First-principles data

transition-state theory on r²SCAN+rVV10 gives a single Ir adatom at a B-type step on Ir(111) with Ta in every other edge site (remark: this method missed its lab check on barriers; the added element's arrangement is assumed) a step-down hop rate per path at 25 °C of 65000 s⁻¹, a step-down hop rate per path at 100 °C of 2.1e+06 s⁻¹ and a step-down hop rate per path at 250 °C of 1.1e+08 s⁻¹.
transition-state theory on PBEsol with r²SCAN+rVV10's prefactor predicts that a single Al adatom at a B step (with a triangular microfacet), with Zn in every second site of its edge, of Al(111) (remark: the same calculation in r2SCAN+rVV10 missed its lab check on barriers; the adatom is metastable, as it's lower once it enters or rearranges the surface; the added element's arrangement is assumed) has a step-down hop rate per path at 25 °C of 6.9e+09 s⁻¹, a step-down hop rate per path at 100 °C of 2.3e+10 s⁻¹ and a step-down hop rate per path at 250 °C of 9e+10 s⁻¹.
transition-state theory on r²SCAN+rVV10 predicts that a lone Mg adatom at a B-type step edge on the Mg(0001) surface (remark: this method missed its lab check on barriers; only a scale, as the barrier is under 3 kT) has a step-down hop rate per path at 250 °C of 1.1e+11 s⁻¹ and a step-down hop rate per path at 400 °C of 2.2e+11 s⁻¹.
transition-state theory on PBEsol predicts that a single Bi adatom at a close-packed step of Rh(100) (remark: the same calculation in r2SCAN+rVV10 missed its lab check on barriers) has a step-down hop rate per path at 25 °C of 2e-10 s⁻¹, a step-down hop rate per path at 100 °C of 5.2e-06 s⁻¹, a step-down hop rate per path at 250 °C of 0.56 s⁻¹ and a step-down hop rate per path at 400 °C of 350 s⁻¹.